First-principles data

Compound & Symmetry & Theory & Mean distance from Hf to its 2 nearest neighbours [Å] \\
\hline
HfZr$_2$Fe & Cmc2$_1$ & DFT-r2SCAN & 2.549 \\